First-principles data

crystal & symmetry & system & theory & calculated maximum gap around the Fermi energy [eV] & calculated highest occupied to lowest unoccupied eigenvalue gap [eV] \\
\hline
Cs$_{2}$SiZn & Cmcm, No. 63 & neutral Si vacancy, 32-atom cell & DFT-LDA & 0.323 & 0.022 \\